{"formula": "rhombohedral NaRhSe2", "sg": "R-3m", "xc": "PET-OMat-S (machine-learned potential)", "volume per atom [Å³ per atom]": 20.9}
{"formula": "tetragonal Co4CuAl5", "sg": "P4/mmm", "xc": "MACE-MPA-0 (machine-learned potential)", "volume per atom [Å³ per atom]": 11.8}
{"formula": "orthorhombic W2Pt2AgAu", "sg": "Imma", "xc": "EAM (force field)", "volume per atom [Å³ per atom]": 16.4}
{"formula": "MgCN2", "sg": "I-42d", "xc": "r²SCAN", "volume per atom [Å³ per atom]": 13.8}
{"formula": "monoclinic NiPd3Pt4Sn4", "sg": "Cm", "xc": "PET-OMat-S (machine-learned potential)", "volume per atom [Å³ per atom]": 17.5}
{"formula": "Hf6AlInP2", "sg": "Amm2", "xc": "PBEsol", "volume per atom [Å³ per atom]": 19.8}
{"formula": "tetragonal In2GeS", "sg": "I-42d", "xc": "PBEsol", "volume per atom [Å³ per atom]": 27.5}
{"formula": "orthorhombic Zr2V2CuAg3Ga8", "sg": "Fmm2", "xc": "MACE-MPA-0 (machine-learned potential)", "volume per atom [Å³ per atom]": 16.9}
{"formula": "hexagonal CaSb", "sg": "P6_3/mmc", "xc": "PBEsol", "volume per atom [Å³ per atom]": 31.6}
{"formula": "orthorhombic Zn3SSeTe", "sg": "Imm2", "xc": "r²SCAN", "volume per atom [Å³ per atom]": 23.4}
{"formula": "orthorhombic Ru2Co3Ni9Zn2", "sg": "Fmm2", "xc": "MACE-MPA-0 (machine-learned potential)", "volume per atom [Å³ per atom]": 11.7}
{"formula": "cubic Mg3BeC2", "sg": "Pn-3m", "xc": "PET-MAD-S 1.6 (machine-learned potential)", "volume per atom [Å³ per atom]": 11.8}
{"formula": "orthorhombic KNa2P", "sg": "Pmmn", "xc": "r2SCAN+rVV10", "volume per atom [Å³ per atom]": 27.4}
{"formula": "Eu2Rh2Al8SiGe3", "sg": "I4mm", "xc": "MACE-MPA-0 (machine-learned potential)", "volume per atom [Å³ per atom]": 18.6}
{"formula": "tetragonal Hf2VPt", "sg": "P4/mmm", "xc": "r²SCAN", "volume per atom [Å³ per atom]": 17.6}
{"formula": "rhombohedral SnGe3S2Se2", "sg": "R3m", "xc": "LDA", "volume per atom [Å³ per atom]": 21.2}